Calculated properties

wurtzite AlN (P63mc), B on Al's site next to O on N's site, charge 0, Cs symmetry by HSE06 at r²SCAN's lattice → mean distance from B to 3 N neighbours (for the defect's B) 1.595 Å, mean distance from O to 3 Al neighbours (for the defect's O) 1.825 Å